{"formula": "Ga2 La1 Y1(110) surface", "sg": "P4/mmm, #123", "case": "10.2 Å thick", "xc": "optB88-vdW", "density of states within about 0.2 eV of the Fermi level [states/eV per atom]": 0.701}
{"formula": "Co3 Si2(0001) surface", "sg": "P3̄m1, #164", "case": "9.3 Å thick", "xc": "r²SCAN", "density of states within about 0.2 eV of the Fermi level [states/eV per atom]": 0.708}
{"formula": "Au1 V1(010) surface", "sg": "P2₁/m, #11", "case": "6.9 Å thick", "xc": "r²SCAN", "density of states within about 0.2 eV of the Fermi level [states/eV per atom]": 0.715}
{"formula": "Ca2 La1 Zn3(110) surface", "sg": "P4/mmm, #123", "case": "10.2 Å thick", "xc": "BEEF-vdW", "density of states within about 0.2 eV of the Fermi level [states/eV per atom]": 0.961}
{"formula": "B1 N1 U1(100) surface", "sg": "Cmcm, #63", "case": "5.3 Å thick", "xc": "optPBE-vdW", "density of states within about 0.2 eV of the Fermi level [states/eV per atom]": 1.697}
{"formula": "B1 Se2 Ta2", "sg": "R3̄m, #166", "case": "atomically thin sheet, 2-layer-thick film", "xc": "HSE06+D3(BJ)", "density of states within about 0.2 eV of the Fermi level [states/eV per atom]": 0.257}
{"formula": "Co5Ga6", "sg": "Immm", "case": "(001) surface, 6.0 Å film", "xc": "LDA", "density of states within about 0.2 eV of the Fermi level [states/eV per atom]": 0.700}
{"formula": "In4 Mg1 Sr5", "sg": "P4/mmm, #123", "xc": "HSE12s", "density of states within about 0.2 eV of the Fermi level [states/eV per atom]": 0.484}
{"formula": "C1 Hf2 Rh6(111) surface", "sg": "Fm3̄m, #225", "case": "18.3 Å thick", "xc": "r²SCAN", "density of states within about 0.2 eV of the Fermi level [states/eV per atom]": 0.817}
{"formula": "Co2 Ga2 Ge1(101̄0) surface", "sg": "P3̄m1, #164", "case": "13.7 Å thick", "xc": "OFR2", "density of states within about 0.2 eV of the Fermi level [states/eV per atom]": 0.766}
{"formula": "Ag5 Al1(101̄0) surface", "sg": "P6̄2m, #189", "case": "8.6 Å thick", "xc": "r²SCAN", "remark": "doubtful", "density of states within about 0.2 eV of the Fermi level [states/eV per atom]": 0.367}
{"formula": "Co2PtNi", "sg": "I4/mmm", "case": "(100) surface, 5.4 Å film", "xc": "PBEsol", "density of states within about 0.2 eV of the Fermi level [states/eV per atom]": 1.613, "spin polarisation near the Fermi level [%]": -76.79, "largest spin moment on one atom [μB]": 1.995}
{"formula": "Fe7 Mn1(100) surface", "sg": "Cmmm, #65", "case": "5.6 Å thick", "xc": "PBEsol", "density of states within about 0.2 eV of the Fermi level [states/eV per atom]": 1.405, "spin polarisation near the Fermi level [%]": -40.84, "largest spin moment on one atom [μB]": 3.786}
{"formula": "In3 Sb2(101̄0) surface", "sg": "P3̄m1, #164", "case": "12.7 Å thick", "xc": "PBEsol", "remark": "doubtful", "density of states within about 0.2 eV of the Fermi level [states/eV per atom]": 0.469}
{"formula": "Ir2Pt", "sg": "Cmcm", "case": "(010) surface, 11.6 Å film", "xc": "vdW-DF", "density of states within about 0.2 eV of the Fermi level [states/eV per atom]": 1.143}
{"formula": "Ag1 Pd5 Sc4(110) surface", "sg": "P4/mmm, #123", "case": "4.7 Å thick", "xc": "HSE06", "density of states within about 0.2 eV of the Fermi level [states/eV per atom]": 0.553}